Tl3Cu5O4 (Cm) by DFT-PBEsol => volume 16.8 Å³/atom
CrHf₄CN₄ (R3m), on the lattice of Hf4TiCN4 by DFT-PBEsol => calculated band gap 0.00 eV
Ti₂HfBa₃O₉ (Cmmm) by DFT-r2SCAN => mean electron effective mass 0.73 m_e
LiBaLaTeO6 (F-43m) by DFT-PBE => mean electron effective mass 1.02 m_e
RuW₇ (P4̄m2) by DFT-PBE (remark: doubtful) => density of states within about 0.2 eV of the Fermi level 0.704 states/eV per atom
Co₃RhFe₄ (P4/mmm), -3.6% biaxial strain in the (001) plane by DFT-PBEsol => strain normal to the (001) plane 5.751 %
high-temperature V3O5 (C2/c), -3% biaxial strain in the (001) plane by DFT-PBEsol (remark: doubtful) => energy relative to the unstrained cell 14.89 meV/atom
AuH₄CoO₄ (P1̄) by optB86b-vdW (remark: doubtful) => density of states within about 0.2 eV of the Fermi level 0.341 states/eV per atom, spin polarisation near the Fermi level -53.79 %
MgCsF₃ (Pm3̄m) by DFT-HSE06 => calculated band gap 8.98 eV
S (P3₁21), +1.5% biaxial strain in the (0001) plane by PBE+D3 => calculated band gap 2.15 eV; vs experiment: unstrained S (native sulfur, Fddd): band gap = 2.6 eV (approximate)
ordered Hf₀.₂₅Ti₀.₇₅O₂ (Immm) by DFT-PBEsol (remark: doubtful: it includes the strain energy of another functional's geometry) => formation energy -3.17 eV/atom
Sn₂ReMoS₈ (Pmm2), +1% uniaxial strain along [001], other dimensions held by DFT-PBE => density of states within about 0.4 eV of the Fermi level 0.339 states/eV per atom